We ran r2SCAN+rVV10 on orthorhombic O₂SrZn in No. 62 and found that its total magnetic moment per atom is 0.0 μB per atom.

We ran r2SCAN meta-GGA on tetragonal CuGa₅Te₈ in No. 111 and found that its total magnetic moment per atom is 0.0 μB per atom.

We ran OFR2 on CaHf2Ir3 in P4/mmm and found that its total magnetic moment per atom is 0.0 μB per atom.

When monoclinic S₃SbSc in No. 11 is calculated with HSE06+D3, the total magnetic moment per atom is 0.0 μB per atom.

We ran r2SCAN meta-GGA on hexagonal CdGaNd in No. 189 (remark: 4f moments left out) and found that its total magnetic moment per atom is 0.0 μB per atom.

When orthorhombic MgO₂Zn in No. 33 is calculated with HSE06 hybrid DFT, the total magnetic moment per atom is 0.0 μB per atom.

When cubic MgNi₄Pt in No. 216 is calculated with r2SCAN meta-GGA, the total magnetic moment per atom is 0.4 μB per atom.

We ran r2SCAN meta-GGA on hexagonal BP₂Ru₃Sc₃ in No. 189 and found that its total magnetic moment per atom is 0.0 μB per atom.

When SrZnSb2 in P4/nmm is calculated with r2SCAN+rVV10, the total magnetic moment per atom is 0.0 μB per atom.

We ran HSE06 hybrid DFT on orthorhombic As₂GeK₂ in No. 72 and found that its total magnetic moment per atom is 0.0 μB per atom.

We ran r2SCAN+rVV10 on rhombohedral Ag₂Cl₃ in No. 167 and found that its total magnetic moment per atom is 0.2 μB per atom.

We ran r2SCAN+rVV10 on orthorhombic Al₄GaSb₅ in No. 44 and found that its total magnetic moment per atom is 0.0 μB per atom.

We ran r2SCAN meta-GGA on tetragonal Al₃Co₂ in No. 139 (remark: the magnetic order is undecided) and found that its total magnetic moment per atom is 0.0 μB per atom.

When hexagonal Al₃Sb₃Zr₁₀ in No. 189 is calculated with r2SCAN meta-GGA, the total magnetic moment per atom is 0.0 μB per atom.

We ran r2SCAN meta-GGA on LaCdGa in C2/m and found that its total magnetic moment per atom is 0.0 μB per atom.

When orthorhombic Al₅Sb₃Te₃ in No. 25 is calculated with r2SCAN meta-GGA, the total magnetic moment per atom is 0.0 μB per atom.